According to rev-vdW-DF2, the Si_W defect 1.5 Å below the W(100) surface has a height of Si above the clean surface's top atoms of -1.54 Å, a displacement of Si from the lattice site of 0.26 Å, a distance from Si to the nearest W of 2.44 Å, a Bader charge of Si of -0.17 e and a largest displacement of a host atom of 0.56 Å.